Computed values

1. trigonal K$_{2}$PtAs$_{2}$S$_{6}$ in P$\bar{3}$, #147: r²SCAN, of the electrons alone index of refraction (n) 2.593, optical anisotropy Δn 0.892
2. NaZr2N3 in Immm: r²SCAN, of the electrons alone, at long wavelengths index of refraction (n) 2.965, optical anisotropy Δn 0.385
3. rhombohedral NaCu$_{3}$O$_{2}$ in R$\bar{3}$m, #166: r²SCAN, of the electrons alone, at long wavelengths index of refraction (n) 2.330, optical anisotropy Δn 0.030
4. orthorhombic CsUVO$_{6}$ in Pbcm, #57: r²SCAN, of the electrons alone, at long wavelengths index of refraction (n) 1.954, optical anisotropy Δn 0.423 [lab value: CsUVO6 (P21/c): refractive index 2.79 (at 589 nm, greatest principal value, synthetic anhydrous analogue of margaritasite)]
5. cubic Na3Sb in Fm-3m: r²SCAN, of the electrons alone, at long wavelengths index of refraction (n) 2.836, optical anisotropy Δn 0.000
6. monoclinic TiO$_{2}$ in P2$_{1}$/c, #14: r²SCAN, of the electrons alone, at long wavelengths index of refraction (n) 2.606, optical anisotropy Δn 0.162 [lab value: TiO2 (anatase, I41/amd): refractive index 2.52 (mean index); TiO2 (rutile, P42/mnm): size of the birefringence 0.28 (at 589 nm)]
7. In2(CN2)3 in R-3c: r²SCAN, of the electrons alone, at long wavelengths index of refraction (n) 1.953, optical anisotropy Δn 0.583
8. elpasolite Rb$_{2}$KGaF$_{6}$ in Fm$\bar{3}$m, #225: r²SCAN, of the electrons alone, at long wavelengths index of refraction (n) 1.430, optical anisotropy Δn 0.000
9. orthorhombic KSnF$_{3}$ in Imm2, #44: r²SCAN, of the electrons alone, at long wavelengths index of refraction (n) 1.600, optical anisotropy Δn 0.069
10. orthorhombic LiBa$_{2}$CuP$_{2}$ in Pnma, #62: r²SCAN, of the electrons alone, at long wavelengths index of refraction (n) 3.015, optical anisotropy Δn 0.173
11. monoclinic Li$_{2}$ZrTe$_{3}$ in C2/m, #12: r²SCAN, of the electrons alone, at long wavelengths index of refraction (n) 3.286, optical anisotropy Δn 0.578
12. tetragonal BePH in P4/nmm, #129: r²SCAN, of the electrons alone index of refraction (n) 2.286, optical anisotropy Δn 0.403
13. SrF2 in P-62m: r²SCAN, of the electrons alone, at long wavelengths index of refraction (n) 1.524, optical anisotropy Δn 0.012 [lab value: SrF2 (Fm-3m): refractive index 1.438 (at 589 nm, 298 K)]
14. triclinic NaAlSiO$_{4}$ in P1, #1: r²SCAN, of the electrons alone, at long wavelengths index of refraction (n) 1.509, optical anisotropy Δn 0.002 [lab value: NaAlSiO4 (nepheline, P63): refractive index 1.542 (at 589 nm), size of the birefringence 0.004]
15. triclinic SrHgAs$_{2}$O$_{7}$ in P$\bar{1}$, #2: r²SCAN, of the electrons alone, at long wavelengths index of refraction (n) 1.879, optical anisotropy Δn 0.083
16. tetragonal Na$_{2}$SrTa$_{2}$O$_{7}$ in I4/mmm, #139: r²SCAN, of the electrons alone, at long wavelengths index of refraction (n) 1.993, optical anisotropy Δn 0.119